Calculated properties

At the r2SCAN level, Mg3Cu4 [I4/mmm] shows a ħω_p (intraband, unscreened) of 7.71 eV, a minimum principal-axis bare plasma energy ħω_p,min of 7.49 eV, a lowest volume plasmon energy Ep of 12.43 eV, a localized surface plasmon resonance quality factor −ε1/ε2 at 633 nm of 0.62, a solar-weighted absorptance of an optically thick sample of 21 % and a luminous transmittance of a 10 nm thick film of 24 %.
At the r2SCAN level, La2IrSn [P21/m] shows a ħω_p (intraband, unscreened) of 2.57 eV, a minimum principal-axis bare plasma energy ħω_p,min of 1.89 eV, a lowest volume plasmon energy Ep of 12.44 eV, a solar-weighted absorptance of an optically thick sample of 48 %, a luminous transmittance of a 10 nm thick film of 37 % and a width of the photon-energy range with hyperbolic dispersion of 0.00 eV.